Task: estimate the rev-vdW-DF2 result for an adlayer of NO on Ru(10-11) (0.93 nm² cell) (remark: a forced packing, past saturation).
Answer: average chemisorption or physisorption energy per adsorbate at 16.2 per nm², negative if bound -2.11 eV

Task: estimate the rev-vdW-DF2 result for CH3 on Mo(321) (1.11 nm² cell).
Answer: average chemisorption or physisorption energy per adsorbate at 0.9 per nm², negative if bound -2.82 eV, average chemisorption or physisorption energy per adsorbate at 3.6 per nm², negative if bound -2.73 eV, average chemisorption or physisorption energy per adsorbate at 5.4 per nm², negative if bound -2.62 eV, average chemisorption or physisorption energy per adsorbate at 7.2 per nm², negative if bound -2.58 eV, average chemisorption or physisorption energy per adsorbate at 9.0 per nm², negative if bound -2.42 eV and average chemisorption or physisorption energy per adsorbate at 9.9 per nm², negative if bound -2.30 eV

Q: What does rev-vdW-DF2 give for an adlayer of chd on Rh(111) (1.57 nm² cell, chd: 1,3-cyclohexadiene) (remark: not checked against measurements)?
A: The average chemisorption or physisorption energy per adsorbate at 0.6 per nm², negative if bound is -2.45 eV, the average chemisorption or physisorption energy per adsorbate at 1.3 per nm², negative if bound is -2.40 eV, the average chemisorption or physisorption energy per adsorbate at 1.9 per nm², negative if bound is -2.37 eV and the average chemisorption or physisorption energy per adsorbate at 2.5 per nm², negative if bound is -2.30 eV.

Q: What does r2SCAN+rVV10//rev-vdW-DF2 give for the PF3 adlayer on the Si-terminated (10-11) surface of hexagonal MoSi2 (1.07 nm² cell) (remark: not checked against measurements)?
A: The average chemisorption or physisorption energy per adsorbate at 0.9 per nm², negative if bound is -1.36 eV, the average chemisorption or physisorption energy per adsorbate at 1.9 per nm², negative if bound is -1.31 eV and the average chemisorption or physisorption energy per adsorbate at 2.8 per nm², negative if bound is -1.20 eV.